Relaxed structures from a DFT study of I2 adsorbed on Si-terminated MnP-type RhSi(011) (axes b < a < c) precovered with 17.7 F per nm²

They can include metastable forms and reference structures, such as a clean host or a free molecule. Learned potentials proposed many of the starting structures, and made any amorphous part.

A slab (F28I2Rh48Si48), relaxed in rev-vdW-DF2 with the first 48 atoms held:
126
Lattice="13.2151 0 0 -5.5688 11.9845 0 0 0 25" pbc="T T F"
Si 12.645 1.027 6
Si 5.431 1.414 6
Si 7.949 4.023 6
Si 0.735 4.41 6
Si 3.253 7.019 6
Si 9.255 7.406 6
Si -1.443 10.016 6
Si 4.559 10.403 6
Rh 10.353 0.718 6.726
Rh 1.421 2.201 6.726
Rh 5.657 3.714 6.726
Rh 9.94 5.197 6.726
Rh 0.961 6.71 6.726
Rh 5.244 8.194 6.726
Rh -3.735 9.707 6.726
Rh 0.548 11.19 6.726
Rh 3.475 0.243 6.992
Rh 7.711 1.756 6.992
Rh -1.221 3.239 6.992
Rh 3.015 4.752 6.992
Rh 7.298 6.235 6.992
Rh -1.681 7.748 6.992
Rh 2.602 9.231 6.992
Rh 6.838 10.744 6.992
Si 3.701 2.543 7.718
Si 9.702 2.93 7.718
Si -0.995 5.539 7.718
Si 5.006 5.926 7.718
Si 7.524 8.535 7.718
Si 0.31 8.922 7.718
Si 2.828 11.531 7.718
Si -4.386 11.918 7.718
Si 0.161 2.173 8.795
Si 6.162 2.559 8.795
Si 8.68 5.169 8.795
Si 1.466 5.556 8.795
Si 3.984 8.165 8.795
Si -3.23 8.552 8.795
Si -0.712 11.161 8.795
Si 5.289 11.548 8.795
Rh 6.848 0.35 9.521
Rh 11.084 1.863 9.521
Rh 2.152 3.346 9.521
Rh 6.388 4.859 9.521
Rh -2.544 6.343 9.521
Rh 1.692 7.856 9.521
Rh 5.975 9.339 9.521
Rh -3.004 10.852 9.521
Rh 4.22 1.387 9.74
Rh 8.44 2.923 9.715
Rh -0.468 4.412 9.78
Rh 3.732 5.9 9.776
Rh 8.033 7.372 9.805
Rh 3.383 10.411 9.799
Rh 7.566 11.903 9.797
Rh -0.966 8.934 9.872
Si 1.963 1.081 10.434
Si 10.436 4.065 10.44
Si 1.109 10.097 10.444
Si 4.476 3.711 10.509
Si -0.275 6.736 10.514
Si 5.761 7.077 10.474
Si 9.146 0.762 10.559
Si 8.286 9.729 10.562
Si 5.472 0.356 11.579
Si 11.653 0.663 11.599
Si 0.817 3.343 11.604
Si 9.093 6.2 11.64
Si 2.173 6.688 11.58
Si 4.709 9.402 11.638
Si -2.425 9.422 11.988
Rh -2.348 11.876 12.041
Rh 11.747 2.966 12.081
Rh 6.779 5.353 12.05
Rh -2.003 7.073 12.094
Rh 2.418 8.979 12.117
Rh 7.448 1.349 12.194
Rh 0.659 1.084 12.295
Rh 2.842 4.415 12.269
Rh 4.381 6.996 12.307
Rh -0.113 10.143 12.318
Rh 9.261 4.057 12.418
Rh 8.719 8.445 12.394
Rh 6.811 10.387 12.378
Rh 5.011 2.702 12.46
Rh 0.317 5.644 12.484
Rh 4.216 11.743 12.586
Si 7.143 3.339 13.283
Si 4.853 4.911 13.409
F -1.954 9.481 13.642
F 6.899 7.676 13.786
F 2.424 11.023 13.787
F -1.47 4.79 13.979
F -3.511 11.447 14.069
F 1.619 1.909 14.184
F 1.236 8.413 14.156
Si 6.775 0.293 14.284
F 11.95 1.775 14.349
Si 2.284 3.415 14.322
F -2.157 6.979 14.321
Si -4.931 10.62 14.252
Si 10.453 1.119 14.422
Si 1.04 6.798 14.399
F 4.616 7.846 14.384
Si 5.878 8.938 14.366
F 9.598 2.485 14.528
F 0.207 10.954 14.451
F 5.472 1.305 14.599
F 4.824 10.189 14.619
F 9.417 5.066 14.713
F 7.174 3.51 14.878
F 8.897 9.247 14.861
F 5.058 5.201 14.962
F 2.461 6.431 15.035
F 1.078 4.147 15.102
Si -2.367 5.595 15.269
F 3.372 3.153 15.453
F 7.657 11.436 15.47
F 7.576 0.567 15.637
F 0.03 6.732 15.639
F 10.394 0.478 15.861
F 6.467 8.909 15.85
F -1.712 4.536 16.276
F -2.912 6.559 16.471
I 7.676 6.123 17.579
I 5.165 5.777 18.419

A slab (F28I2Rh48Si48), relaxed in rev-vdW-DF2 with the first 48 atoms held:
126
Lattice="13.2151 0 0 -5.5688 11.9845 0 0 0 25" pbc="T T F"
Si 12.645 1.027 6
Si 5.431 1.414 6
Si 7.949 4.023 6
Si 0.735 4.41 6
Si 3.253 7.019 6
Si 9.255 7.406 6
Si -1.443 10.016 6
Si 4.559 10.403 6
Rh 10.353 0.718 6.726
Rh 1.421 2.201 6.726
Rh 5.657 3.714 6.726
Rh 9.94 5.197 6.726
Rh 0.961 6.71 6.726
Rh 5.244 8.194 6.726
Rh -3.735 9.707 6.726
Rh 0.548 11.19 6.726
Rh 3.475 0.243 6.992
Rh 7.711 1.756 6.992
Rh -1.221 3.239 6.992
Rh 3.015 4.752 6.992
Rh 7.298 6.235 6.992
Rh -1.681 7.748 6.992
Rh 2.602 9.231 6.992
Rh 6.838 10.744 6.992
Si 3.701 2.543 7.718
Si 9.702 2.93 7.718
Si -0.995 5.539 7.718
Si 5.006 5.926 7.718
Si 7.524 8.535 7.718
Si 0.31 8.922 7.718
Si 2.828 11.531 7.718
Si -4.386 11.918 7.718
Si 0.161 2.173 8.795
Si 6.162 2.559 8.795
Si 8.68 5.169 8.795
Si 1.466 5.556 8.795
Si 3.984 8.165 8.795
Si -3.23 8.552 8.795
Si -0.712 11.161 8.795
Si 5.289 11.548 8.795
Rh 6.848 0.35 9.521
Rh 11.084 1.863 9.521
Rh 2.152 3.346 9.521
Rh 6.388 4.859 9.521
Rh -2.544 6.343 9.521
Rh 1.692 7.856 9.521
Rh 5.975 9.339 9.521
Rh -3.004 10.852 9.521
Rh 4.219 1.388 9.744
Rh 8.439 2.923 9.727
Rh -0.453 4.42 9.782
Rh 3.734 5.892 9.752
Rh 8.034 7.359 9.769
Rh -0.967 8.926 9.762
Rh 3.389 10.412 9.823
Rh 7.571 11.912 9.763
Si 1.936 1.094 10.435
Si 10.446 4.067 10.425
Si 1.103 10.063 10.424
Si 9.149 0.761 10.532
Si 4.483 3.712 10.52
Si -0.278 6.761 10.513
Si 5.765 7.089 10.508
Si 8.317 9.713 10.505
Si 5.419 0.306 11.59
Si 11.668 0.721 11.618
Si 0.864 3.326 11.648
Si 9.184 6.226 11.624
Si 2.224 6.695 11.596
Si 4.698 9.368 11.755
Rh 6.885 5.421 12.03
Rh -2.408 11.802 12.023
Rh 11.779 3.005 12.092
Rh -1.956 7.19 12.133
Rh 6.717 10.42 12.128
Rh 7.435 1.239 12.185
Rh 2.371 8.969 12.155
Rh -0.224 10.039 12.248
Rh 0.702 1.058 12.349
Rh 2.915 4.423 12.28
Rh 8.539 8.361 12.345
Rh 9.318 4.093 12.426
Rh 0.349 5.627 12.444
Rh 4.439 7.024 12.362
Si -2.599 9.447 12.424
Rh 5.022 2.672 12.466
Rh 4.212 11.713 12.55
Si 7.189 3.3 13.171
Si 4.983 4.94 13.398
F 2.499 10.934 13.854
F -1.397 4.753 14.031
F -2.469 9.727 14.043
F 2.186 1.571 14.061
Si 6.75 0.172 14.265
Si 2.489 3.198 14.252
F -2.067 6.966 14.294
F 1.296 8.261 14.31
Si 7.376 10.145 14.338
Si 10.513 0.961 14.408
F 9.973 2.494 14.381
Si 1.077 6.646 14.413
F 0.212 10.795 14.356
F 5.404 1.158 14.525
F 12.103 1.206 14.59
F 8.082 8.672 14.609
F 9.456 5.152 14.719
F 7.294 3.403 14.777
F -4.719 11.181 14.829
F 1.098 3.653 14.926
F 5.187 5.214 14.965
F 2.471 6.165 15.038
Si -2.292 5.567 15.289
F 4.462 8.058 15.267
F 3.503 3.166 15.482
F 6.257 10.186 15.483
F 0.065 6.455 15.649
F 7.416 0.438 15.689
F 10.062 0.354 15.796
F -1.851 4.357 16.273
F -2.625 6.575 16.498
Si 4.861 7.842 16.789
F 6.391 7.489 16.87
F 4.018 6.66 17.393
F 4.543 9.15 17.596
I 8.681 3.576 17.955
I 6.048 3.177 18.055

A slab (F28I2Rh48Si48), relaxed in rev-vdW-DF2 with the first 48 atoms held:
126
Lattice="13.2151 0 0 -5.5688 11.9845 0 0 0 25" pbc="T T F"
Si 12.645 1.027 6
Si 5.431 1.414 6
Si 7.949 4.023 6
Si 0.735 4.41 6
Si 3.253 7.019 6
Si 9.255 7.406 6
Si -1.443 10.016 6
Si 4.559 10.403 6
Rh 10.353 0.718 6.726
Rh 1.421 2.201 6.726
Rh 5.657 3.714 6.726
Rh 9.94 5.197 6.726
Rh 0.961 6.71 6.726
Rh 5.244 8.194 6.726
Rh -3.735 9.707 6.726
Rh 0.548 11.19 6.726
Rh 3.475 0.243 6.992
Rh 7.711 1.756 6.992
Rh -1.221 3.239 6.992
Rh 3.015 4.752 6.992
Rh 7.298 6.235 6.992
Rh -1.681 7.748 6.992
Rh 2.602 9.231 6.992
Rh 6.838 10.744 6.992
Si 3.701 2.543 7.718
Si 9.702 2.93 7.718
Si -0.995 5.539 7.718
Si 5.006 5.926 7.718
Si 7.524 8.535 7.718
Si 0.31 8.922 7.718
Si 2.828 11.531 7.718
Si -4.386 11.918 7.718
Si 0.161 2.173 8.795
Si 6.162 2.559 8.795
Si 8.68 5.169 8.795
Si 1.466 5.556 8.795
Si 3.984 8.165 8.795
Si -3.23 8.552 8.795
Si -0.712 11.161 8.795
Si 5.289 11.548 8.795
Rh 6.848 0.35 9.521
Rh 11.084 1.863 9.521
Rh 2.152 3.346 9.521
Rh 6.388 4.859 9.521
Rh -2.544 6.343 9.521
Rh 1.692 7.856 9.521
Rh 5.975 9.339 9.521
Rh -3.004 10.852 9.521
Rh 8.401 2.911 9.634
Rh -0.986 8.892 9.634
Rh 4.212 1.35 9.714
Rh 8.036 7.339 9.682
Rh 3.352 10.38 9.743
Rh -0.444 4.449 9.789
Rh 3.749 5.871 9.789
Rh 7.562 11.902 9.773
Si 1.986 1.024 10.511
Si 10.401 4.117 10.465
Si 5.8 7.03 10.461
Si 0.995 10.123 10.518
Si 4.538 3.635 10.617
Si 8.348 9.658 10.579
Si 8.811 0.864 10.724
Si -0.477 6.825 10.668
Si 0.913 3.443 11.604
Si 2.236 6.662 11.563
Si 4.705 9.245 11.594
Si 11.452 0.793 11.696
Si 8.153 5.782 11.653
Si -1.247 11.78 11.734
Rh 11.729 3.151 12.1
Rh 2.347 9.015 12.071
Rh 6.895 0.044 12.19
Rh 8.861 3.695 12.211
Rh 6.073 4.64 12.203
Rh -2.452 6.125 12.153
Rh -0.601 9.66 12.235
Rh -3.366 10.706 12.214
Rh 0.495 1.116 12.277
Rh 4.45 6.976 12.297
Rh 8.332 8.013 12.284
Rh 6.791 10.366 12.347
Rh 4.069 11.4 12.269
Rh 4.559 2.025 12.365
Rh 0.354 5.663 12.442
Rh 3.058 4.362 12.463
Si 6.842 2.395 12.728
Si -2.651 8.443 12.776
Si -5.274 11.479 14.01
F 0.908 2.303 14.233
Si 0.818 7.115 14.236
Si 6.528 8.987 14.229
F 7.033 2.311 14.339
Si 2.38 3.054 14.308
F 11.524 3.314 14.262
Si 4.612 4.925 14.317
F 2.22 7.983 14.259
F 5.193 8.051 14.286
F 6.189 5.436 14.419
F -2.042 5.653 14.438
F -2.692 8.426 14.402
F -0.16 8.419 14.352
F 9.228 3.769 14.481
F 7.696 7.856 14.493
F 1.8 11.638 14.542
Si 3.451 11.677 14.48
F 3.263 1.702 14.553
F -3.988 10.974 14.843
F -0.984 11.145 14.919
F 12.657 0.282 15.107
F 3.846 6.014 15.204
F 9.441 1 15.28
F 4.769 3.659 15.298
Si 10.54 4.371 15.274
F 3.836 10.433 15.404
F 2.165 3.767 15.713
F 0.738 6.423 15.664
F 6.515 9.689 15.665
F 9.592 5.356 16.177
F 11.275 3.723 16.528
Si -0.638 11.271 16.459
F 5.531 0.709 16.743
F 0.4 10.155 16.845
F -1.958 11.077 17.29
I 9.039 7.747 17.712
I 8.227 9.955 18.991

A slab (F28I2Rh48Si48), relaxed in rev-vdW-DF2 with the first 48 atoms held:
126
Lattice="13.2151 0 0 -5.5688 11.9845 0 0 0 25" pbc="T T F"
Si 12.645 1.027 6
Si 5.431 1.414 6
Si 7.949 4.023 6
Si 0.735 4.41 6
Si 3.253 7.019 6
Si 9.255 7.406 6
Si -1.443 10.016 6
Si 4.559 10.403 6
Rh 10.353 0.718 6.726
Rh 1.421 2.201 6.726
Rh 5.657 3.714 6.726
Rh 9.94 5.197 6.726
Rh 0.961 6.71 6.726
Rh 5.244 8.194 6.726
Rh -3.735 9.707 6.726
Rh 0.548 11.19 6.726
Rh 3.475 0.243 6.992
Rh 7.711 1.756 6.992
Rh -1.221 3.239 6.992
Rh 3.015 4.752 6.992
Rh 7.298 6.235 6.992
Rh -1.681 7.748 6.992
Rh 2.602 9.231 6.992
Rh 6.838 10.744 6.992
Si 3.701 2.543 7.718
Si 9.702 2.93 7.718
Si -0.995 5.539 7.718
Si 5.006 5.926 7.718
Si 7.524 8.535 7.718
Si 0.31 8.922 7.718
Si 2.828 11.531 7.718
Si -4.386 11.918 7.718
Si 0.161 2.173 8.795
Si 6.162 2.559 8.795
Si 8.68 5.169 8.795
Si 1.466 5.556 8.795
Si 3.984 8.165 8.795
Si -3.23 8.552 8.795
Si -0.712 11.161 8.795
Si 5.289 11.548 8.795
Rh 6.848 0.35 9.521
Rh 11.084 1.863 9.521
Rh 2.152 3.346 9.521
Rh 6.388 4.859 9.521
Rh -2.544 6.343 9.521
Rh 1.692 7.856 9.521
Rh 5.975 9.339 9.521
Rh -3.004 10.852 9.521
Rh 4.232 1.403 9.76
Rh 8.42 2.925 9.821
Rh -0.454 4.403 9.786
Rh 3.731 5.903 9.8
Rh 8.055 7.395 9.761
Rh -0.972 8.917 9.824
Rh 3.37 10.396 9.787
Rh 7.556 11.894 9.8
Si 1.951 1.096 10.414
Si 10.484 4.074 10.428
Si 5.775 7.087 10.415
Si 1.093 10.067 10.43
Si 9.108 0.739 10.54
Si -0.284 6.73 10.544
Si 4.428 3.742 10.576
Si 8.251 9.734 10.577
Si 5.459 0.264 11.579
Si 11.593 0.655 11.594
Si 0.874 3.393 11.611
Si 9.282 6.254 11.579
Si 2.197 6.648 11.598
Si 4.702 9.38 11.611
Si 6.897 3.546 11.861
Si -2.494 9.537 11.861
Rh 6.989 5.918 12.042
Rh -2.403 11.911 12.04
Rh 11.746 2.949 12.084
Rh 2.356 8.943 12.085
Rh 0.598 1.111 12.247
Rh 7.475 1.208 12.193
Rh 4.417 7.101 12.246
Rh -1.916 7.198 12.197
Rh 9.206 4.064 12.288
Rh -0.185 10.059 12.291
Rh 4.9 2.449 12.376
Rh 8.726 8.441 12.377
Rh 2.97 4.421 12.451
Rh 0.336 5.666 12.513
Rh 6.8 10.415 12.453
Rh 4.166 11.648 12.502
F 7.116 3.544 13.582
F -2.262 9.534 13.578
F -1.318 4.665 13.858
F 2.495 10.678 13.855
F 5.912 5.686 14.108
F -3.472 11.683 14.1
F 0.887 2.277 14.236
F 2.044 8.061 14.241
F 4.712 8.279 14.234
Si 10.165 1.048 14.343
F 11.459 2.049 14.251
Si 2.314 3.093 14.287
Si 4.41 5.022 14.268
Si -2.453 5.961 14.315
Si 6.146 9.082 14.287
Si -4.96 10.992 14.278
Si 1.359 11.966 14.32
F 3.322 1.842 14.449
F 9.575 4.81 14.418
Si 0.743 7.067 14.356
F 7.144 7.82 14.434
F 0.17 10.822 14.423
F 9.729 7.238 14.547
F 5.904 1.269 14.553
F 9.031 2.143 14.658
F -0.372 8.158 14.726
F 3.715 6.074 15.246
F -4.527 9.785 15.238
F 13.119 0.058 15.253
F 4.836 3.826 15.265
F 10.388 0.237 15.683
F 2.162 3.745 15.728
F 1.001 6.23 15.674
F 6.003 9.729 15.73
F 7.621 0.073 15.757
F -1.763 6.048 15.754
I 7.285 3.75 17.168
I 9.796 3.569 18.061

A slab (F28I2Rh48Si48), relaxed in rev-vdW-DF2 with the first 48 atoms held:
126
Lattice="13.2151 0 0 -5.5688 11.9845 0 0 0 25" pbc="T T F"
Si 12.645 1.027 6
Si 5.431 1.414 6
Si 7.949 4.023 6
Si 0.735 4.41 6
Si 3.253 7.019 6
Si 9.255 7.406 6
Si -1.443 10.016 6
Si 4.559 10.403 6
Rh 10.353 0.718 6.726
Rh 1.421 2.201 6.726
Rh 5.657 3.714 6.726
Rh 9.94 5.197 6.726
Rh 0.961 6.71 6.726
Rh 5.244 8.194 6.726
Rh -3.735 9.707 6.726
Rh 0.548 11.19 6.726
Rh 3.475 0.243 6.992
Rh 7.711 1.756 6.992
Rh -1.221 3.239 6.992
Rh 3.015 4.752 6.992
Rh 7.298 6.235 6.992
Rh -1.681 7.748 6.992
Rh 2.602 9.231 6.992
Rh 6.838 10.744 6.992
Si 3.701 2.543 7.718
Si 9.702 2.93 7.718
Si -0.995 5.539 7.718
Si 5.006 5.926 7.718
Si 7.524 8.535 7.718
Si 0.31 8.922 7.718
Si 2.828 11.531 7.718
Si -4.386 11.918 7.718
Si 0.161 2.173 8.795
Si 6.162 2.559 8.795
Si 8.68 5.169 8.795
Si 1.466 5.556 8.795
Si 3.984 8.165 8.795
Si -3.23 8.552 8.795
Si -0.712 11.161 8.795
Si 5.289 11.548 8.795
Rh 6.848 0.35 9.521
Rh 11.084 1.863 9.521
Rh 2.152 3.346 9.521
Rh 6.388 4.859 9.521
Rh -2.544 6.343 9.521
Rh 1.692 7.856 9.521
Rh 5.975 9.339 9.521
Rh -3.004 10.852 9.521
Rh 8.073 7.401 9.729
Rh 4.234 1.405 9.771
Rh 8.437 2.912 9.787
Rh -0.45 4.428 9.753
Rh 3.759 5.922 9.781
Rh -0.951 8.92 9.773
Rh 3.342 10.39 9.781
Rh 7.564 11.918 9.756
Si 10.478 4.124 10.448
Si 5.816 7.085 10.427
Si 9.131 0.72 10.54
Si 1.938 1.089 10.476
Si 4.441 3.722 10.5
Si -0.317 6.733 10.54
Si 1.068 10.084 10.52
Si 8.211 9.696 10.556
Si 5.515 0.298 11.612
Si 0.865 3.508 11.613
Si 6.919 3.618 11.608
Si 2.254 6.634 11.559
Si 4.649 9.302 11.581
Si -2.484 9.73 11.557
Si 11.54 0.742 11.84
Rh -2.102 7.426 12.049
Rh 3.216 0.012 12.123
Rh -1.388 3.075 12.069
Rh 6.911 5.846 12.134
Rh 2.344 8.911 12.119
Rh 2.897 4.431 12.151
Rh 6.66 10.464 12.215
Rh 7.517 1.396 12.297
Rh 4.477 7.072 12.296
Rh 0.624 1.183 12.407
Rh 5.001 2.587 12.374
Rh -0.305 10.024 12.384
Rh 4.004 11.428 12.398
Rh 9.217 3.968 12.477
Rh 0.312 5.745 12.498
Rh 8.891 9.013 12.696
Si 9.146 6.295 12.769
F 10.793 0.929 13.437
F 6.899 7.819 13.566
Si -4.55 11.183 13.751
F 3.033 2.793 14.093
F 2.345 11.147 14.102
Si 8.21 2.636 14.169
I 1.356 7.632 14.204
Si 1.445 2.373 14.299
Si 10.671 4.215 14.348
F -1.429 5.415 14.255
Si 5.969 9.152 14.297
F -2.968 11.541 14.272
Si 6.621 0.248 14.413
F 8.876 6.429 14.384
F 4.73 8.025 14.437
F 5.305 1.318 14.457
I -2.18 8.546 14.475
F 0.027 10.924 14.494
F 11.67 2.963 14.608
F 0.906 3.873 14.636
F 4.6 5.115 14.716
F 4.994 10.416 14.706
F 7.132 3.485 15.004
F -5.238 11.272 15.192
F 9.164 1.994 15.276
F 1.426 1.691 15.734
F 6.788 9.011 15.659
F 10.044 4.498 15.786
F 7.06 0.534 15.923
Si 4.952 5.363 16.25
F 6.368 6.027 16.346
F 3.86 6.334 16.838
F 0.098 5.973 16.903
F 4.915 3.993 17.009
F -0.628 3.564 17.431
F 1.868 4.21 17.487
Si 0.4 4.697 17.784
F 0.275 5.082 19.302
